When Ge2Ni2O5 (space group P-3m1, no. 164) is calculated with DFT-LDA (remark: doubtful: it includes the strain energy of another functional's geometry), the heat of formation is -0.9 eV atom⁻¹.
When LaCrGe2 (space group Cmcm) is calculated with GGA-PBEsol, the heat of formation is -0.4 eV atom⁻¹.
We ran PW91 on ordered Ta0.5Nb0.5P (space group P-3m1, no. 164) (remark: doubtful: it includes the strain energy of another functional's geometry) and found that its heat of formation is -0.7 eV atom⁻¹.
When In2NAs (space group Pmn21) is calculated with r²SCAN, the heat of formation is -0.1 eV atom⁻¹.
When GaS (P63/mmc) is measured, the formation enthalpy is -209.2 kJ/mol (298.15 K). When GaS (space group I4/mcm, no. 140) is calculated with DFT-LDA, the heat of formation is -0.5 eV atom⁻¹.
When NbWMo2S8 (space group P3m1) is calculated with DFT-LDA (remark: doubtful: it includes the strain energy of another functional's geometry), the heat of formation is -1.1 eV atom⁻¹.
When alpha-AuTi3 (space group Pm-3m, no. 221) is calculated with r²SCAN, the heat of formation is -0.3 eV atom⁻¹.
When In4Te2SeS (space group P3m1, no. 156) (12% unlike-species pairs, P3m1 ordering) is calculated with DFT-LDA, the heat of formation is -0.4 eV atom⁻¹.